Computed values

wurtzite GaN (P63mc), W on Ga's site, in its lowest form at each charge; DD-r²SCAN (remark: not checked against measurements); minimum eigenvalue of the elastic dipole tensor P(q = +2), electron chemical potential at the VBM (positive for a defect that expands the host) 1.8 eV; elastic dipole P_mid (intermediate eigenvalue, positive for outward expansion of the crystal), charge +2, EF = VBM 9.7 eV; maximum principal elastic dipole, charge +2, EF − E_VBM = 0 (positive for expansion) 12.0 eV
monoclinic InGaZnO4 (IGZO) (P2/m, monoclinic), O(i), cation-ordered structure, lowest-energy configuration for each charge state; DFT (r2SCAN) (remark: the supercell may bias an open shell's anisotropy; not checked against measurements); minimum eigenvalue of the elastic dipole tensor P(q = +1), electron chemical potential at the VBM (positive for a defect that expands the host) 6.6 eV; elastic dipole P_mid (intermediate eigenvalue, positive for outward expansion of the crystal), charge +1, EF = VBM 10.0 eV; maximum principal elastic dipole, charge +1, EF − E_VBM = 0 (positive for expansion) 22.7 eV
monoclinic zirconia, Nb(Zr), global-minimum configuration found for each charge state; DFT (r2SCAN) (remark: the supercell may bias an open shell's anisotropy; not checked against measurements); minimum eigenvalue of the elastic dipole tensor P(q = -1), electron chemical potential at the VBM (positive for a defect that expands the host) -1.5 eV; elastic dipole P_mid (intermediate eigenvalue, positive for outward expansion of the crystal), charge -1, EF = VBM -0.5 eV; maximum principal elastic dipole, charge -1, EF − E_VBM = 0 (positive for expansion) 4.8 eV
4H-silicon carbide (P63mc, hexagonal), (H(i) + H(i)) complex, global-minimum configuration found for each charge state; DD-r²SCAN (remark: the pair may not be bound; not checked against measurements); minimum eigenvalue of the elastic dipole tensor P(q = +2), electron chemical potential at the VBM (positive for a defect that expands the host) 2.8 eV; elastic dipole P_mid (intermediate eigenvalue, positive for outward expansion of the crystal), charge +2, EF = VBM 12.0 eV; maximum principal elastic dipole, charge +2, EF − E_VBM = 0 (positive for expansion) 12.6 eV
C54 titanium disilicide (Fddd, orthorhombic), Sn(Ti); DFT (r2SCAN) (remark: not checked against measurements); algebraically smallest eigenvalue of Pij, the elastic dipole tensor (positive if the crystal expands) 5.5 eV; middle principal value of the elastic dipole tensor Pij (positive = expands the crystal) 10.9 eV; largest principal value of the elastic dipole tensor (positive for lattice expansion) 15.2 eV
c-indium oxide, Cu(In), global-minimum configuration found for each charge state; HSEsol (remark: the spin is unsure; the supercell may bias an open shell's anisotropy; not checked against measurements); minimum eigenvalue of the elastic dipole tensor P(q = +1), electron chemical potential at the VBM (positive for a defect that expands the host) -9.7 eV; elastic dipole P_mid (intermediate eigenvalue, positive for outward expansion of the crystal), charge +1, EF = VBM -8.2 eV; maximum principal elastic dipole, charge +1, EF − E_VBM = 0 (positive for expansion) -5.5 eV
delta-titanium nitride, (v(Ti) + Sn(Ti)) complex, in the lowest-energy configuration along its migration path; DFT-PBEsol (remark: a rival form or path lies close; not checked against measurements); algebraically smallest eigenvalue of Pij, the elastic dipole tensor (positive if the crystal expands) 5.7 eV; middle principal value of the elastic dipole tensor Pij (positive = expands the crystal) 6.8 eV; largest principal value of the elastic dipole tensor (positive for lattice expansion) 7.7 eV
MnP-type nickel monosilicide, Al(Si); DFT (r2SCAN) (remark: not checked against measurements); algebraically smallest eigenvalue of Pij, the elastic dipole tensor (positive if the crystal expands) 1.4 eV; middle principal value of the elastic dipole tensor Pij (positive = expands the crystal) 1.8 eV; largest principal value of the elastic dipole tensor (positive for lattice expansion) 2.2 eV
tetragonal molybdenum disilicide, P(Mo); DFT (r2SCAN) (remark: not checked against measurements); algebraically smallest eigenvalue of Pij, the elastic dipole tensor (positive if the crystal expands) 0.0 eV; middle principal value of the elastic dipole tensor Pij (positive = expands the crystal) 13.0 eV; largest principal value of the elastic dipole tensor (positive for lattice expansion) 15.6 eV
hexagonal La2O3 (P-3m1), interstitial O, in its lowest form at each charge; DD-r²SCAN (remark: not checked against measurements); lowest eigenvalue of the elastic dipole tensor in charge state 0 (positive for lattice expansion) 6.4 eV; intermediate eigenvalue of the elastic dipole tensor in charge state 0 (positive for lattice expansion) 11.2 eV; largest principal value of the elastic dipole tensor in charge state 0 (positive for lattice expansion) 15.7 eV
theta-copper dialuminide (I4/mcm, tetragonal), P(Al); DFT (r2SCAN) (remark: not checked against measurements); algebraically smallest eigenvalue of Pij, the elastic dipole tensor (positive if the crystal expands) -3.3 eV; middle principal value of the elastic dipole tensor Pij (positive = expands the crystal) -1.9 eV; largest principal value of the elastic dipole tensor (positive for lattice expansion) 2.3 eV
L12 scandium trialuminide, Zr(Al); DFT-PBEsol (remark: not checked against measurements); algebraically smallest eigenvalue of Pij, the elastic dipole tensor (positive if the crystal expands) 6.2 eV; middle principal value of the elastic dipole tensor Pij (positive = expands the crystal) 6.2 eV; largest principal value of the elastic dipole tensor (positive for lattice expansion) 9.5 eV
wurtzite AlN (P63mc), Ag on Al's site, in its lowest form at each charge; DD-r²SCAN (remark: not checked against measurements); minimum eigenvalue of the elastic dipole tensor P(q = -1), electron chemical potential at the VBM (positive for a defect that expands the host) 4.2 eV; elastic dipole P_mid (intermediate eigenvalue, positive for outward expansion of the crystal), charge -1, EF = VBM 18.8 eV; maximum principal elastic dipole, charge -1, EF − E_VBM = 0 (positive for expansion) 18.8 eV
ferroelectric orthorhombic hafnium oxide, (v(O) + F(O)) complex, global-minimum configuration found for each charge state; DD-r²SCAN (remark: not checked against measurements); minimum eigenvalue of the elastic dipole tensor P(q = -1), electron chemical potential at the VBM (positive for a defect that expands the host) -3.6 eV; elastic dipole P_mid (intermediate eigenvalue, positive for outward expansion of the crystal), charge -1, EF = VBM 3.0 eV; maximum principal elastic dipole, charge -1, EF − E_VBM = 0 (positive for expansion) 5.8 eV
beta-silicon nitride, (v(N) + P(Si)) complex, global-minimum configuration found for each charge state; hybrid DFT (HSE06) (remark: not checked against measurements); lowest eigenvalue of the elastic dipole tensor in charge state 0 (positive for lattice expansion) -17.6 eV; intermediate eigenvalue of the elastic dipole tensor in charge state 0 (positive for lattice expansion) -8.1 eV; largest principal value of the elastic dipole tensor in charge state 0 (positive for lattice expansion) 8.4 eV
alpha-quartz silica (P3221, trigonal), Fe(Si), global-minimum configuration found for each charge state; HSEsol (remark: the supercell may bias an open shell's anisotropy; not checked against measurements); minimum eigenvalue of the elastic dipole tensor P(q = -1), electron chemical potential at the VBM (positive for a defect that expands the host) 0.7 eV; elastic dipole P_mid (intermediate eigenvalue, positive for outward expansion of the crystal), charge -1, EF = VBM 1.5 eV; maximum principal elastic dipole, charge -1, EF − E_VBM = 0 (positive for expansion) 5.9 eV
wurtzite BeO (P63mc), interstitial H next to interstitial H, in its lowest form at each charge; DD-r²SCAN (remark: the pair may not be bound; not checked against measurements); minimum eigenvalue of the elastic dipole tensor P(q = +2), electron chemical potential at the VBM (positive for a defect that expands the host) 6.1 eV; elastic dipole P_mid (intermediate eigenvalue, positive for outward expansion of the crystal), charge +2, EF = VBM 8.2 eV; maximum principal elastic dipole, charge +2, EF − E_VBM = 0 (positive for expansion) 24.1 eV
cubic diamond (carbon), (v(C) + v(C)) complex, global-minimum configuration found for each charge state; DFT (r2SCAN) (remark: the spin is unsure); minimum eigenvalue of the elastic dipole tensor P(q = -1), electron chemical potential at the VBM (positive for a defect that expands the host) -5.4 eV; elastic dipole P_mid (intermediate eigenvalue, positive for outward expansion of the crystal), charge -1, EF = VBM -1.7 eV; maximum principal elastic dipole, charge -1, EF − E_VBM = 0 (positive for expansion) 4.9 eV
zinc-blende Si0.5Ge0.5, C(i), chemically ordered alloy, most stable configuration on the diffusion path; DFT-PBEsol (remark: not checked against measurements); lowest eigenvalue of the elastic dipole tensor in charge state 0 (positive for lattice expansion) -4.7 eV; intermediate eigenvalue of the elastic dipole tensor in charge state 0 (positive for lattice expansion) 4.5 eV; largest principal value of the elastic dipole tensor in charge state 0 (positive for lattice expansion) 13.5 eV
theta-Al2O3 (C2/m), N on O's site next to a vacancy of Al, in its lowest form at each charge; hybrid DFT (HSE06) (remark: the supercell may bias an open shell's anisotropy; not checked against measurements); minimum eigenvalue of the elastic dipole tensor P(q = +1), electron chemical potential at the VBM (positive for a defect that expands the host) -3.3 eV; elastic dipole P_mid (intermediate eigenvalue, positive for outward expansion of the crystal), charge +1, EF = VBM -1.0 eV; maximum principal elastic dipole, charge +1, EF − E_VBM = 0 (positive for expansion) 13.3 eV
hafnon (hafnium silicate), Sb(Hf), global-minimum configuration found for each charge state; DD-r²SCAN (remark: not checked against measurements); minimum eigenvalue of the elastic dipole tensor P(q = +1), electron chemical potential at the VBM (positive for a defect that expands the host) -8.9 eV; elastic dipole P_mid (intermediate eigenvalue, positive for outward expansion of the crystal), charge +1, EF = VBM -8.9 eV; maximum principal elastic dipole, charge +1, EF − E_VBM = 0 (positive for expansion) -5.1 eV
c-silicon, (F(i) + F(i)) complex, global-minimum configuration found for each charge state; DFT (r2SCAN); lowest eigenvalue of the elastic dipole tensor in charge state 0 (positive for lattice expansion) 1.1 eV; intermediate eigenvalue of the elastic dipole tensor in charge state 0 (positive for lattice expansion) 1.6 eV; largest principal value of the elastic dipole tensor in charge state 0 (positive for lattice expansion) 24.1 eV
HfZrO4 (Pc), Sc on Hf's site, an ordered alloy, in its lowest form at each charge; DFT (r2SCAN) (remark: not checked against measurements); minimum eigenvalue of the elastic dipole tensor P(q = -1), electron chemical potential at the VBM (positive for a defect that expands the host) -1.2 eV; elastic dipole P_mid (intermediate eigenvalue, positive for outward expansion of the crystal), charge -1, EF = VBM 2.4 eV; maximum principal elastic dipole, charge -1, EF − E_VBM = 0 (positive for expansion) 2.8 eV
BN (F-43m), interstitial C, in the lowest form on its migration path; DFT-PBEsol (remark: a rival form or path lies close; not checked against measurements); lowest eigenvalue of the elastic dipole tensor in charge state 0 (positive for lattice expansion) 10.8 eV; intermediate eigenvalue of the elastic dipole tensor in charge state 0 (positive for lattice expansion) 28.2 eV; largest principal value of the elastic dipole tensor in charge state 0 (positive for lattice expansion) 42.6 eV
diamond-cubic Ge (Fd-3m), vacancy of Ge next to interstitial O, in its lowest form at each charge; DD-r²SCAN; minimum eigenvalue of the elastic dipole tensor P(q = -2), electron chemical potential at the VBM (positive for a defect that expands the host) -13.9 eV; elastic dipole P_mid (intermediate eigenvalue, positive for outward expansion of the crystal), charge -2, EF = VBM 0.9 eV; maximum principal elastic dipole, charge -2, EF − E_VBM = 0 (positive for expansion) 2.3 eV
anatase TiO2 (I41/amd), interstitial Ga, in the lowest form on its migration path; DFT-PBEsol (remark: not checked against measurements); minimum eigenvalue of the elastic dipole tensor P(q = +3), electron chemical potential at the VBM (positive for a defect that expands the host) 11.2 eV; elastic dipole P_mid (intermediate eigenvalue, positive for outward expansion of the crystal), charge +3, EF = VBM 16.1 eV; maximum principal elastic dipole, charge +3, EF − E_VBM = 0 (positive for expansion) 20.4 eV
β-gallium oxide (C2/m, monoclinic), (v(O) + Sn(Ga)) complex, global-minimum configuration found for each charge state; hybrid DFT (HSE06) (remark: not checked against measurements); minimum eigenvalue of the elastic dipole tensor P(q = +1), electron chemical potential at the VBM (positive for a defect that expands the host) 0.2 eV; elastic dipole P_mid (intermediate eigenvalue, positive for outward expansion of the crystal), charge +1, EF = VBM 1.4 eV; maximum principal elastic dipole, charge +1, EF − E_VBM = 0 (positive for expansion) 6.0 eV
cubic MgO (magnesium oxide) (Fm-3m, cubic), P(O), global-minimum configuration found for each charge state; DD-r²SCAN (remark: the supercell may bias an open shell's anisotropy; not checked against measurements); lowest eigenvalue of the elastic dipole tensor in charge state 0 (positive for lattice expansion) 17.5 eV; intermediate eigenvalue of the elastic dipole tensor in charge state 0 (positive for lattice expansion) 25.9 eV; largest principal value of the elastic dipole tensor in charge state 0 (positive for lattice expansion) 25.9 eV
wurtzite ZnO (P63mc), vacancy of O next to a vacancy of O, in its lowest form at each charge; DFT (r2SCAN) (remark: not checked against measurements); minimum eigenvalue of the elastic dipole tensor P(q = +2), electron chemical potential at the VBM (positive for a defect that expands the host) 2.1 eV; elastic dipole P_mid (intermediate eigenvalue, positive for outward expansion of the crystal), charge +2, EF = VBM 4.3 eV; maximum principal elastic dipole, charge +2, EF − E_VBM = 0 (positive for expansion) 7.6 eV
hcp ruthenium (P63/mmc, hexagonal), Mo(Ru); DFT-PBEsol (remark: this method missed its lab check); algebraically smallest eigenvalue of Pij, the elastic dipole tensor (positive if the crystal expands) 3.8 eV; middle principal value of the elastic dipole tensor Pij (positive = expands the crystal) 3.8 eV; largest principal value of the elastic dipole tensor (positive for lattice expansion) 4.5 eV
cubic Y2O3 (Ia-3), N on O's site, in its lowest form at each charge; hybrid DFT (HSE06) (remark: not checked against measurements); minimum eigenvalue of the elastic dipole tensor P(q = -1), electron chemical potential at the VBM (positive for a defect that expands the host) 2.8 eV; elastic dipole P_mid (intermediate eigenvalue, positive for outward expansion of the crystal), charge -1, EF = VBM 3.2 eV; maximum principal elastic dipole, charge -1, EF − E_VBM = 0 (positive for expansion) 5.3 eV
B20 cobalt monosilicide (P213, cubic), v(Si); RPBE (remark: not checked against measurements); algebraically smallest eigenvalue of Pij, the elastic dipole tensor (positive if the crystal expands) -3.1 eV; middle principal value of the elastic dipole tensor Pij (positive = expands the crystal) -3.1 eV; largest principal value of the elastic dipole tensor (positive for lattice expansion) -1.9 eV